Computed values

NaRbH₂O₂ in Pm, no. 6, [001] axis strained by -3%, remaining dimensions unchanged by PBEsol → strain energy 1.877 meV per atom, uniaxial stress (+ tensile, − compressive) -1.073 GPa
Ge₅Si₃ in Cm, no. 8, +3% biaxial strain in (001), no Poisson relaxation by PBEsol → strain energy 21.61 meV per atom, mean in-plane stress σ∥ (positive = tensile) 4.953 GPa
Cu2InGaSe4 in I-4, +4.5% shear strain between [001] and [100] by LDA (remark: doubtful: it includes the strain energy of another functional's geometry) → strain energy 5.287 meV per atom
ScGaO3 in R32, -2.4% biaxial strain in the (0001) plane by PBE → strain energy 14.96 meV per atom, mean in-plane stress σ∥ (positive = tensile) -9.291 GPa